Compound	Space group	Case	Functional	Remark	CBM depth below vacuum [eV]
InPS2Se2	C2	(100) surface, 14.7 Å film	LDA	-	4.45
V3PO7	-	(11-20) film, ~8 Å thick, indexed on the ordered crystal's axes, outermost V replaced by Ti	HISS	-	4.66
(001)-oriented scheelite-type ReNaO4 surface	-	11.5 Å thick film	LDA	-	4.87
(010)-oriented ordered ZnS0.2Se0.4Te0.4 surface	Cm, No. 8	8.2 Å thick film	r2SCAN	-	3.36
Sn2S3	-	sheet	rev-vdW-DF2	-	4.79
(010)-oriented SrSbO2Cl surface	P21/m, No. 11	12.5 Å thick film	HISS	-	1.55
silver mercury iodide (Ag2HgI4)	I-42m, No. 121	(101) face, 22.6 Å thick film	LDA	-	4.78
SnTeS4	Pmn21, No. 31	sheet, thickness of 4 layers	HISS	-	4.99
magnesium zinc sulfide (MgZn2S3)	Cmc21, No. 36	(100) face, 5.8 Å thick film	PBEsol	-	3.43
silver fluoride (AgF)	P63/mmc, No. 194	(10-10) face, 5.3 Å thick film	r2SCAN+SOC	doubtful: this method may have relaxed the cell to another structure than the given one	5.25
avogadrite (KBF4)	Pnma, No. 62	(100) face, 13.0 Å thick film	rev-vdW-DF2	-	1.11
Hf4TiSSe9	-	sheet	HLE17	-	6.54
(11-20)-oriented B4P3As surface	P3m1, No. 156	8.1 Å thick film	LDA	-	4.79
(001)-oriented MoRb2O2S2 surface	C2/c, No. 15	8.4 Å thick film	HSE06	-	2.81
In2Bi2Sb2Te9	C2/m, No. 12	sheet, thickness of 2 layers	SOGGA	-	4.74
(110)-oriented ordered Hf0.5Zr0.5O2 surface	I41/amd, No. 141	3.6 Å thick film	PBEsol	-	2.43
CaZnP	C2/m	(001) surface, 12.5 Å film	r2SCAN	-	1.92
lithium sulfide (Li2S)	P63/mmc, No. 194	(11-20) face, 5.8 Å thick film	HSE06@PBE	-	1.79
Ga2Al2AsSb3	Cm	(010) surface, 6.4 Å film	HSE06	-	4.64
(11-20)-oriented ordered AlP0.5Sb0.5 surface	R3m, No. 160	6.2 Å thick film	r2SCAN	-	4.93
LiVSe2	R3m	(11-20) surface, 13.4 Å film	SCAN+rVV10	-	4.35
thallium indium iodide (Tl4InI5)	Immm, No. 71	(010) face, 10.3 Å thick film	r2SCAN+rVV10	-	2.86
ordered Hf0.5Zr0.5SSe	P21/m, No. 11	sheet, 1 monolayer	rVV10	-	5.24
CdAlSbS	R3m	(11-20) surface, 6.4 Å film	N12	-	3.89